Formula, System, Functional, Remark, Result
bcc molybdenum (001) junction containing 28.5 oxygen atoms per square nanometre at the interface, "stacking from bottom to top, close-packed rows parallel", PBEsol + Landauer transport, the same calculation in r2SCAN missed its lab check on sharp joins of pure metals; an idealized interface; a lower structure may exist, specific resistance 7.39 fΩ m²; mean electron reflection probability 90.4 %; Landauer conductance per area 0.1223 ×10¹⁵ S/m²
surface reaction NbBr* + H* → Nb* + HBr* on the Si-terminated NbSi2(10-12) surface, -, rev-vdW-DF2, this method puts whole depositions too far uphill; the surface itself rearranges, reaction energy (each species adsorbed separately) 2.51 eV
adsorbed SiH2Cl2 on Si-terminated Mo3Si(110), -, rev-vdW-DF2, "some starts fell apart, so it may be short-lived", shortest bond from adsorbate Si to surface Mo 2.59 Å; shortest bond from adsorbate Si to surface Si 2.73 Å; shortest bond from adsorbate H to surface Mo 1.82 Å; Cl-Si bond length within the adsorbate 2.11 Å; Si-H bond length within the adsorbate 1.70 Å
gas-phase addition of H2O to rhodium mono(acetylacetonate) affording RhH(acac)(OH), acac: acetylacetonate, r2SCAN-D4//ωB97X-D3(BJ), the same calculation in ωB97M-V missed its lab check on activation energies; a ground state's spin is unsure, "activation enthalpy at 298 K (from separated reactants, singlet path) -55.3 kJ/mol"
hydroxylated alpha-Al2O3 (0001) carrying 15.3 × 10¹⁴ bridging OH/cm², "band of the antisymmetric Mo-F stretch of F bonded to Mo (mixed with the Mo-O stretch of OH bonded to Mo; bend of OH bonded to two Al; the higher in wavenumber of 2 such; one mode per cell) at the reacting site after the step O-MoF5* + H2O → O-MoF4(OH)* + HF (earlier: MoF6 binds at O-H and loses F as HF), slab model with a cell area of 1.4 nm²", DFT (PBEsol), "not checked against measurements; the product may have lower forms; less sure, as it couples to atoms that were held", "infrared intensity (per cell, field normal to the surface) 1.6 km/mol"
alpha-cristobalite SiO2 (101) surface carrying 4.9 × 10¹⁴ single silanols/cm², "band of the Si-O stretch of OH bonded to Si (mixed with the motion of the slab's own bonds; one mode per cell) at the reacting site after the step O-H* + Hf(OMe)4 → O-Hf(OMe)3* + MeOH, slab model with a cell area of 1.6 nm²", r2SCAN+rVV10, the product may have lower forms, mean length of the stretching bonds 1.615 Å; Cartesian force constant between the bond's two atoms (along the bond) 28.0 eV/Å²; share of the named motion in the band 75 %
amorphous In-Ga-Zn oxide (In:Ga:Zn = 2:1:1), "O atom (bonded to 3 In and 1 Ga at 1.97 to 2.17 Å), defect-free, quenched sample 2", HSE06 on r2SCAN geometries, such values missed their lab check; a learned potential made the glass, quadrupole coupling C_Q of ¹⁷O 2.95 MHz
a free-standing (011) film of 8 cation layers cut from polar orthorhombic (Pca21) HfO2, "polar axis c, with 1 H2O taken up on each face and 1 × (H⁺ taken off on the positive face and H⁺ added on the negative face) per 37 Å² cell", one-shot HSE06 on r2SCAN+rVV10 orbitals and geometries, this method missed its lab check; sensitive to the arrangement of H; the k-mesh can miss a band edge, "ionisation energy (from the bulk band edge, polarization's positive face) 8.25 eV; ionisation energy (from the bulk band edge, polarization's negative face) 7.90 eV"